First-principles data

HfZrGeTiO8 (I-4); LDA (remark: doubtful: the cell and its end members may not have kept one structure); enthalpy of mixing ΔH_mix from the I-4 end members HfZr2TiO8 and HfGe2TiO8 31.79 meV atom⁻¹